Computed values

C_i near the SiO2/4H-SiC interface, polar (0001) and (000-1) faces, interface 2, 4H-SiC (000-1) (C face)/amorphous SiO2, d = 4.5 Å into the SiO2, in the +2 charge state bonded to 1 O + 1 Si, in the -2 charge state to 1 O + 2 Si by r2SCAN (remark: one site in one model; includes a wider rearrangement of the stack; its rebonding leaves an atom further out short of a bond; involves a charge that breaks a bond of the interface's own; not converged with the cell's size; the same calculation in HSE06 missed its lab check) => effective correlation energy U (charge 0) 2.24 eV, effective correlation energy U (charge -1) 0.88 eV
interstitial O near the interface of amorphous Al2O3 on amorphous InGaZn4O7, 0.7 Å into the amorphous Al2O3 from interface 1, bonded to 1 Al + 3 Zn at charge +1, bonded to 1 Al + 1 Ga + 1 Zn at charge -2 by HSE06 (remark: one site in one model; the defect moves or rebonds away from this site; not converged with the cell's size; its depth differs with its charge; this method missed its lab check) => effective correlation energy U (charge 0) 0.48 eV
interstitial H near the interface of SiO2 on relaxed Si0.25Ge0.75(001), depth 8.6 Å in Si0.25Ge0.75 from interface 1, 1 Ge + 1 Si neighbours for q = +1, 1 Si for q = -1 by HSE06 (remark: one site in one model; this method missed its lab check) => effective correlation energy U (charge 0) -0.56 eV
Au on Si's site near the interface of pseudomorphic Si0.75Ge0.25 on Si(001), 2.1 Å into the Si0.75Ge0.25 from interface 1, site bonded to 4 Si by r2SCAN (remark: one site in one model) => effective correlation energy U (charge 0) 0.25 eV, effective correlation energy U (charge -1) 0.47 eV